## NbZr2O6 (P-3m1), (11-20) in-plane biaxial strain of +0.5%
PBE results
density of states N(E) averaged over approximately EF ± 0.2 eV: 0.668 states/eV per atom
energy relative to the unstrained structure: 0.451 meV per atom
mean in-plane stress (negative in compression): 1.663 GPa

## AlPSe2Te2, sheet, constrained to the AlVSe2Te2 lattice
optB88-vdW results
density of states N(E) averaged over approximately EF ± 0.2 eV: 0.495 states/eV per atom

## LiMgAuSn (F-43m)
PBEsol results
density of states N(E) averaged over approximately EF ± 0.2 eV: 0.177 states/eV per atom
Fermi velocity averaged over the Fermi surface: 7.865 10⁵ m/s

## Pt3TeSSe4 (Cm), external pressure of 3 GPa
LDA results
density of states N(E) averaged over approximately EF ± 0.2 eV: 0.240 states/eV per atom

## Pd3Cu3Ge2 (R-3m), external pressure of 4 GPa
LAK results
density of states N(E) averaged over approximately EF ± 0.2 eV: 0.310 states/eV per atom

## ScN (Fm-3m), on the lattice of TiN
MS2 results
density of states N(E) averaged over approximately EF ± 0.2 eV: 0.021 states/eV per atom

## Fe4PtPdNi2 (Pmm2), (100) in-plane biaxial strain of -4.5%
PBEsol results
density of states N(E) averaged over approximately EF ± 0.2 eV: 0.860 states/eV per atom
spin polarization near the Fermi level: -48.70 %
highest spin moment of any atom: 2.728 Bohr magnetons
energy relative to the unstrained structure: 43.53 meV per atom
mean in-plane stress (negative in compression): -13.50 GPa

## TaMoS2Se2 (P-6m2)
RPBE results
density of states N(E) averaged over approximately EF ± 0.2 eV: 0.439 states/eV per atom